DFT results

| Compound | Space group | Case | Functional | Remark | Result |
|---|---|---|---|---|---|
| LiRuO$_3$ | No. 166 | - | MACE-MPA-0 (machine-learned potential) | - | volume 13.3 Å³/atom |
| C$_8$Br$_8$O$_2$Te$_2$ | No. 2 | - | DFT (PBEsol) | doubtful | hole mass (harmonic mean over directions) 4.228 m_e |
| Na2Pt4SeS5 | Cm | - | r2SCAN meta-GGA | - | energy of formation -0.73 eV/atom |
| Ba2HfTaO6 | P4/mmm | -1% biaxial strain in the (110) plane | LAK | - | computed band gap 0.00 eV |